A neutral Se-site vacancy (V_Se) (next to 6 Sc) in Sc4CaSe5 [C2/m] (30-atom cell) was studied in PBEsol, where its avg. 1NN radial relaxation around the defect (+ outward, − inward) equals 0.057 angstrom and its maximum change in position of a host atom equals 0.089 angstrom.

A neutral N-site vacancy (V_N) (next to 3 Hf and 3 Zr) in Zr2Hf2N3 [R3m] (28-atom cell) was studied in r2SCAN, where its avg. 1NN radial relaxation around the defect (+ outward, − inward) equals 0.026 angstrom and its maximum change in position of a host atom equals 0.080 angstrom.

Within r²SCAN+rVV10, a neutral Cl-site vacancy (V_Cl) in InCaClBr2 [Cmcm] (30-atom cell) is found to have an avg. 1NN radial relaxation around the defect (+ outward, − inward) of 0.023 angstrom and a maximum change in position of a host atom of 0.468 angstrom.

Within r2SCAN, a neutral O-site vacancy (V_O) in LaOH [F-43m] (24-atom cell) is found to have an avg. 1NN radial relaxation around the defect (+ outward, − inward) of 0.087 angstrom and a maximum change in position of a host atom of 0.087 angstrom.

Within r2SCAN, a neutral Ni-on-Sn antisite (Ni_Sn) (site 3 of 3) in Sn4Ni3PdSr2 [P-4m2] (30-atom cell) is found to have an avg. 1NN radial relaxation around the defect (+ outward, − inward) of -0.272 angstrom and a maximum change in position of a host atom of 0.386 angstrom.

Within r2SCAN, a neutral Au-site vacancy (V_Au) in Au4Pt [I4/m] (30-atom cell) is found to have an avg. 1NN radial relaxation around the defect (+ outward, − inward) of -0.054 angstrom and a maximum change in position of a host atom of 0.124 angstrom.

A neutral Al-site vacancy (V_Al) (site 4 of 7) in Al7P4As3 [Cm] (42-atom cell) was studied in HSE06, where its avg. 1NN radial relaxation around the defect (+ outward, − inward) equals 0.065 angstrom and its maximum change in position of a host atom equals 0.088 angstrom.

A neutral Cr-on-Te antisite (next to 2 Cr and 1 V) in InCr3VTe8 [R3m] (26-atom cell) was studied in r2SCAN, where its avg. 1NN radial relaxation around the defect (+ outward, − inward) equals 0.194 angstrom and its maximum change in position of a host atom equals 0.297 angstrom.